Calculated properties

Crystal; Space group; Theory; Remark; Energy relative to the Fdd2 structure [meV/atom]
germanium(IV) selenide; P6_3/mmc; LDA; doubtful: it includes the strain energy of another functional's geometry; 204.1